Computed values

Crystal & System & Functional & Work function Φ [eV] \\
\hline
TaBa₂As₃ & (100)-oriented film, approximately 13 Å thick, indexed in the unit cell of the ordered structure & PBEsol & 2.3 \\